First-principles data

Task: estimate the r²SCAN + SOC result for Ga3Ir4V (space group I4/mmm).
Answer: V orbital moment for magnetization along the c axis 0.025 μB, Ir orbital moment for magnetization along the c axis 0.002 μB, orbital magnetic moment of vanadium with spins along the a axis 0.000 μB and orbital magnetic moment of iridium with spins along the a axis 0.006 μB

Q: What does HSE give for ClF3Sn (space group R-3)?
A: The computed minimum direct energy gap is 3.94 eV, the computed E_gap with SO coupling is 3.79 eV and the computed spin-orbit-corrected direct band-gap energy is 3.90 eV.

Task: estimate the r²SCAN result for Li2N4WZr (space group Pmn2_1).
Answer: magnitude of the Zr quadrupole coupling constant 17.3 MHz, position of the highest-frequency peak in the zirconium NQR spectrum 5.18 MHz, principal EFG component V_zz at the W site 27.4 ×10²¹ V/m² and quadrupole asymmetry parameter for tungsten 0.49

Task: estimate the r²SCAN result for Mn3Mo3N (space group Fd-3m).
Answer: average volume of molybdenum atoms by Bader partitioning 15.0 Å3, average volume of manganese atoms by Bader partitioning 11.9 Å3 and average volume of nitrogen atoms by Bader partitioning 8.8 Å3

Task: estimate the r²SCAN+rVV10 result for LiBa2GeH (space group P21/m).
Answer: distance to the convex hull 49 meV atom⁻¹, atomisation energy per atom 3.05 eV/atom and ρ 4.59 g/cm3

Q: What does r²SCAN give for C6CoN6Pr (space group P6_3/mmc)?
A: The V/N is 24 Å^3/atom.

Q: What does r²SCAN+rVV10 give for C12H14N2O6S (space group C2/c)?
A: The E(VB) − E(VB−1) is 0.00 eV.

Task: estimate the r²SCAN result for Ag3AuBa2 (space group Fmmm).
Answer: free-carrier plasma frequency 3.87 eV, rms electron group velocity at E_F 7.28 ×10⁵ m/s, ρλ 24.7 ×10⁻¹⁶ Ω m², minimum unscreened plasma frequency 3.19 eV, highest plasma frequency ω_p in any direction 4.23 eV and ρ_0λ along the best axis 21.1 ×10⁻¹⁶ Ω m²